Calculated properties

[DFT (LDA)] lanthanum copper oxysulfide (100) (#129), 7.9 Å film: electron affinity χ = 2.5 eV
[HSE06@PBE] InGaSe2 (P3m1), sheet, 4 layers: electron affinity χ = 4.5 eV
[DFT (PBE)] TiSiC2 (P3m1), (11-20) surface, 9.7 Å film: electron affinity χ = 3.3 eV
[rev-vdW-DF2] GeTiO3 (#148), ultrathin sheet, 2 layers: electron affinity χ = 4.1 eV
[HSE06@PBE] Ge2SSe (#11), ultrathin sheet, 2 layers: electron affinity χ = 3.2 eV
[PBE+D3(BJ)] ZnP2, (001) film, about 14 Å thick, with Sb for the outermost P: electron affinity χ = 3.1 eV
[HSE06@PBE] scotlandite (lead sulfite), (010) slab, 5.4 Å film: electron affinity χ = 2.5 eV
[PBE+D3] SiSn (0001) (#166), 20.6 Å film, hydrogen-capped: electron affinity χ = 3.7 eV